First-principles data

With r2SCAN, we obtain for AcBiNb2O8 (space group C2) a ρ of 7.40 g/cc and an atomization energy per atom of 6.29 eV atom⁻¹.
With r2SCAN, we obtain for β-ZrSi (space group Cmcm) a phonon contribution to the resistivity at T = 300 K along the best-conducting axis of 11.42 μΩ-cm, a ratio of the largest to the smallest principal resistivity of 1.31, a Ziman resistivity ρ<sub>e</sub>-ph at T = 77 K (r²SCAN) of 1.29 μΩ-cm, a r2SCAN relative temperature coefficient of the electron-phonon resistivity, d(ln ρ)/dT, at 300 K of 0.40 % per K, a τ<sub>Drude</sub> (300 K, r2SCAN) of 27.1 fs and an intraband plasma energy at the r2SCAN level of 3.67 eV.